Calculated properties

amorphous InGaZnO4, In atom (bonded to 5 O; 3.67 Å from the defect) at an O vacancy (charge +2; the missing O was bonded to 1 In, 1 Ga and 1 Zn; nearest metals Ga at 2.3 Å, In at 2.5 Å, Zn at 2.7 Å, Ga at 2.7 Å and Ga at 3.2 Å) | HSE06 on r2SCAN geometries (remark: such values missed their lab check, which had only other elements; a learned potential made the glass) | quadrupole coupling C_Q of ¹¹⁵In -128 MHz